Calculated properties

CaPd4P2 [P42/mnm]
functional: MACE-MPA-0 (machine-learned potential)
lowest zone-center optical phonon frequency (negative if imaginary): 53.47 cm^-1

Pd$_{7}$In [I4/mmm], (100)-oriented surface, 9.8 Å slab
functional: HSE06
remark: doubtful: it includes the strain energy of another functional's geometry
surface energy γ: 1.4 J/m²

Sr2MnPt7P3 [F222], S substituting for P (4-fold site), 1 in 6
functional: r2SCAN
lattice constant a: 5.792 Å
lattice parameter b: 5.802 Å
c-axis lattice parameter: 27.10 Å
average of the 4 shortest interatomic distances from the doping site: 2.436 Å
relative change in mean atomic volume: 0.372 %

Cu$_{2}$NiO$_{3}$ [Pmmn]
functional: r2SCAN
remark: not the ground state
lattice constant a: 3.988 Å
lattice parameter b: 9.348 Å
c-axis lattice parameter: 3.150 Å
ρ$_{calc}$: 6.611 g/cc
mean nearest-neighbor separation: 1.934 Å
smallest interatomic separation: 1.900 Å